Q: What does r2SCAN+rVV10 give for HgRuCl6 in #12?
A: The electron mass (along [101]) is 6.4 m_e, the electron mass (along [10−1]) is 14 m_e and the electron mass (along b) is 27 m_e.

Q: What does r2SCAN+rVV10 give for Ag2BeSiTe4 in #82?
A: The electron mass (in the ab plane) is 0.31 m_e and the electron mass (along c) is 0.39 m_e.

Q: What does r2SCAN+rVV10 give for BiSnBS4 in #4?
A: The electron mass (at 3° from the normal to the ab plane) is 0.41 m_e, the electron mass (along b) is 0.45 m_e and the electron mass (at 3° from a) is 1.3 m_e.

Task: estimate the r2SCAN+rVV10 result for C10H7ClN2O2 in #4.
Answer: electron mass (along b) 2.1 m_e and electron mass (along a) 2.6 m_e

Q: What does r2SCAN+rVV10 give for C9H9N5O3 in Cc?
A: The electron mass (normal to the bc plane) is 9.8 m_e and the electron mass (along c) is 29 m_e.

Task: estimate the DFT-r2SCAN result for SrPH in #160.
Answer: electron mass (in the ab plane) 0.45 m_e and electron mass (along c) 0.35 m_e

Task: estimate the r2SCAN+rVV10 result for TlErCdCl6 in #163.
Answer: electron mass (in the ab plane) 0.60 m_e and electron mass (along c) 1.5 m_e

Q: What does r2SCAN+rVV10 give for Ba4Fe3Se10 in P21/c?
A: The electron mass (at 2° from a) is 4.4 m_e, the electron mass (along b) is 5.2 m_e and the electron mass (at 2° from the normal to the ab plane) is 26 m_e.

Task: estimate the DFT-r2SCAN result for KAmO2(CO3) in P63/mmc.
Answer: electron mass (in the ab plane) 13 m_e

Task: estimate the DFT-r2SCAN result for TmCd2SbO6 in #146.
Answer: electron mass (in the ab plane) 0.29 m_e and electron mass (along c) 0.31 m_e

Task: estimate the DFT-r2SCAN result for K2ZnP4O12 in #9.
Answer: electron mass (along b) 0.52 m_e, electron mass (at 16° from [10−1]) 0.53 m_e and electron mass (at 5° from [101]) 0.55 m_e

Task: estimate the r2SCAN+rVV10 result for TeS in #1.
Answer: electron mass (at 14° from a) 0.38 m_e, electron mass (at 14° from the normal to the ac plane) 0.56 m_e and electron mass (at 4° from c) 1.3 m_e

Task: estimate the r2SCAN+rVV10 result for C13H14N2O3 in #2.
Answer: electron mass (at 3° from a) 6.4 m_e and electron mass (at 3° from c) 33 m_e

Q: What does DFT-r2SCAN give for RuAsTe in #4?
A: The electron mass (along b) is 1.2 m_e, the electron mass (at 6° from a) is 1.4 m_e and the electron mass (at 6° from the normal to the ab plane) is 2.2 m_e.

Q: What does r2SCAN+U give for Nd2CoPtO6 in #14?
A: The electron mass (along b) is 1.7 m_e, the electron mass (at 10° from a) is 3.0 m_e and the electron mass (at 10° from the normal to the ab plane) is 6.1 m_e.

Task: estimate the r2SCAN+rVV10 result for KSbOSe in Cc.
Answer: electron mass (at 5° from c) 0.38 m_e, electron mass (along b) 0.62 m_e and electron mass (at 5° from the normal to the bc plane) 1.4 m_e